First-principles data

Within LDA, Ga2SSe2 [#164] is found to have an elastic constant C33 of 36.73 GPa, an elastic constant C44 of 6.90 GPa and a Poisson's ratio from the Hill-averaged bulk and shear moduli of 0.332.